DFT results

1. ordered AlSe0.75S0.25 [P3m1, #156]: HSE06@PBE calculated smallest direct gap 3.052 eV
2. dhcp aluminum: r²SCAN+D3(BJ) (remark: doubtful) mean Fermi velocity 13.59 10⁵ m/s